Computed values

formula; space group; system; theory; remark; result
monoclinic HfO2; P21/c; interstitial Rh, charge +3, atom: Hf with 7 O at 2.03 to 2.29 Å and 1 Rh at 2.59 Å, 2.6 Å from the defect; r2SCAN meta-GGA; -; "Hf Bader charge q (ground state) 2.58 e; Hf Bader charge variation ΔQ with respect to the perfect lattice -0.07 e"
gas-phase reaction of PtCl2(CO)2 with HN(CH3)2 to form Pt(N(CH3)2)Cl(CO)2 by proton transfer and HCl elimination; -; -; collision-limit rate theory on ωB97M-V//ωB97X-D3(BJ); "this method missed its lab check on rates; no saddle was found, and the real rate may be far lower"; "base-10 logarithm of an upper limit to the limiting high-pressure rate constant k∞ in cm³ molecule⁻¹ s⁻¹ at 100 °C -22.2; base-10 logarithm of an upper limit to the limiting high-pressure rate constant k∞ in cm³ molecule⁻¹ s⁻¹ at 200 °C -19.8; base-10 logarithm of an upper limit to the limiting high-pressure rate constant k∞ in cm³ molecule⁻¹ s⁻¹ at 300 °C -18.1; base-10 logarithm of an upper limit to the limiting high-pressure rate constant k∞ in cm³ molecule⁻¹ s⁻¹ at 400 °C -17.0"
the intermediate in the aqueous oxidation of the Si-Ge bond of Si(SiH3)2(OH)-GeH3 (a cluster model of SiGe) by HO2⁻; -; "3 further explicit waters, etchant at 1 mol/L, multistep oxidation; at this point: adduct"; B3LYP-D4/C-PCM; -; Si–Ge_LG distance (LG: leaving group) 2.622 Å
H adatom on freestanding monolayer 1T-ZrS2; -; -; HSE06 hybrid DFT; "a carrier spreads over the cell; such sites, shapes and spins missed their lab check"; "overall spin moment when the charge is 0 1 μ_B; H–S bond length to the nearest neighbor (q = 0) 1.34 Å; height of hydrogen above the surface atomic plane of the 2D layer (charge state 0) 1.29 Å; Bader (QTAIM) charge of the H atom, q = 0 0.07 e"
amorphous TiO2 surface with an OH density of 4.1 nm⁻²; -; inhibitor layer of aniline (bound by aniline + OH* → C6H6N* + H2O), lateral cell area: 1.46 nm²; r²SCAN+rVV10; "this method missed its lab check on layers' densities and losses; one patch of a glass that a learned potential made; the full layer is unfavourable at 200 °C and 100 Pa"; number of molecules per unit area at saturation (until sites run out or further molecules gain over 0.5 eV less than the first) 2.7 molecules per nm²
4H-SiC; P63mc; Zr migration by the interstitial mechanism, path: the lowest for long-range travel within one plane, charge 0; HSE06 hybrid DFT; "a change of spin could lower the barrier; the supercell may bias an open shell's anisotropy; not checked against measurements"; "minimum eigenvalue of ΔPij = Pij(saddle) − ⟨Pij(ground state)⟩, averaged over orientations, P being the elastic dipole tensor (positive for expansion) -10.1 eV; intermediate principal value of the saddle-point elastic dipole tensor relative to the orientation-averaged ground state (positive = expansive) 1.4 eV; largest principal value of the saddle-point elastic dipole tensor relative to the orientationally averaged ground-state dipole tensor (positive for lattice expansion) 10.7 eV"
molybdenum disilicide; No. 139; C11b structure, (110)[1-11] shear, all other stress components relaxed; GGA-PBEsol; -; "true shear stress at a shear strain of 1.4% 2.63 GPa; true shear stress at a shear strain of 3.5% 6.52 GPa; true shear stress at a shear strain of 7% 12.7 GPa; true shear stress at a shear strain of 10.5% 18.2 GPa; true shear stress at a shear strain of 14% 22.7 GPa; true shear stress at a shear strain of 17.5% 26.2 GPa"
periodic anatase TiO2/HfO2 (100) heterostructure; -; alternating 1 and 1 cation layers, stress-free, space group P21/m; DD-PBE0 on r²SCAN+rVV10 geometries; not checked against measurements; theoretical bandgap energy 4.32 eV